formula	symmetry	system	lab value	functional	result
MnPd8	I4/mmm	-	-	PBEsol	a-axis length 8.200 Å; c-axis length 3.864 Å; mass per unit volume 11.58 g/cc; average nearest-neighbor distance 2.705 Å; minimum nearest-neighbour distance 2.697 Å
KSbP2O8	R-3	N substituting for O (4-fold site), 1 in 32	-	r2SCAN	a-axis length 4.787 Å; c-axis length 25.62 Å; mean shortest interatomic distance from the doping site 1.584 Å; relative variation of the volume per atom 0.836 %
Hf2InN	P63/mmc	-	c = 14.74 Å (Cr2AlC type)	r2SCAN	a-axis length 3.230 Å; c-axis length 14.82 Å
ZrTaN3	Pnma	Ru substituting for Ta, 1 in 8	-	r2SCAN	a-axis length 5.710 Å; unit cell dimension b 3.086 Å; c-axis length 12.08 Å; average distance from the dopant site to its 7 nearest neighbors 2.154 Å; relative variation of the volume per atom -0.765 %
AuCu5Ga2	I4/mmm	Ni substituting for Cu (next to 8 Cu and 4 Ga), 1 in 20	-	r2SCAN	a-axis length 5.283 Å; c-axis length 7.466 Å; average distance from the dopant site to its 12 nearest neighbors 2.611 Å; relative variation of the volume per atom -0.367 %
Mg4Pb4S7Se	C2/m	Li substituting for Mg (next to 5 S and 1 Se), 1 in 8	-	r2SCAN	a-axis length 26.50 Å; unit cell dimension b 3.948 Å; c-axis length 6.835 Å; average distance from the dopant site to its 6 nearest neighbors 2.754 Å; relative variation of the volume per atom -0.686 %
Hf2CoSi2	C2/m	Ge substituting for Si (next to 3 Co, 5 Hf and 1 Si), 1 in 12	-	r2SCAN	a-axis length 9.766 Å; unit cell dimension b 3.859 Å; c-axis length 9.325 Å; average distance from the dopant site to its 9 nearest neighbors 2.611 Å; relative variation of the volume per atom 0.533 %
Ni7Zr4Ge6	Im-3m, No. 229	Sb at the Ge position, 1 of 12 replaced	-	r2SCAN	a-axis length 7.933 Å; average distance from the dopant site to its 5 nearest neighbors 2.579 Å; relative variation of the volume per atom 1.454 %
MgAg6Bi	P-6m2	Li substituting for Mg, 1 in 6	-	r2SCAN	a-axis length 6.067 Å; c-axis length 4.800 Å; average distance from the dopant site to its 12 nearest neighbors 2.993 Å; relative variation of the volume per atom -0.233 %
WP2	C2/m	Ir substituting for W, 1 in 12	-	r2SCAN	a-axis length 8.467 Å; unit cell dimension b 3.220 Å; c-axis length 7.448 Å; average distance from the dopant site to its 11 nearest neighbors 2.750 Å; relative variation of the volume per atom 0.378 %
GaCu3Ca2	P63/mmc, No. 194	-	-	r2SCAN	a-axis length 5.355 Å; c-axis length 8.541 Å
NiPt3Se8	R-3m, No. 166	P at the Se position (next to 3 Pt), 1 of 32 replaced	-	r2SCAN+D3(BJ)	a-axis length 7.297 Å; c-axis length 16.77 Å; average distance from the dopant site to its 3 nearest neighbors 2.356 Å; relative variation of the volume per atom -1.132 %
marcasite-type ruthenium dinitride	-	vanadium at the Ru position, 1 of 8 replaced	-	PBEsol	a-axis length 4.049 Å; unit cell dimension b 4.854 Å; c-axis length 2.684 Å; average distance from the dopant site to its 6 nearest neighbors 2.054 Å; relative variation of the volume per atom -0.006 %
Ga2In3Sc3N8	P2/m, No. 10	Mg at the Ga position (site 2 of 2), 1 of 4 replaced	-	r2SCAN	a-axis length 5.491 Å; unit cell dimension b 6.392 Å; c-axis length 5.543 Å; average distance from the dopant site to its 6 nearest neighbors 2.263 Å; relative variation of the volume per atom 0.531 %
Sb2AsS2	C2/m	Zn substituting for Sb (3-fold site), 1 in 12	-	r2SCAN+rVV10	a-axis length 10.85 Å; unit cell dimension b 3.959 Å; c-axis length 12.46 Å; average distance from the dopant site to its 3 nearest neighbors 2.376 Å; relative variation of the volume per atom -0.259 %
NiTa2O6	P42/mnm	Ti substituting for Ni, 1 in 4	-	r2SCAN	a-axis length 4.737 Å; c-axis length 9.098 Å; average distance from the dopant site to its 6 nearest neighbors 2.059 Å; relative variation of the volume per atom 0.542 %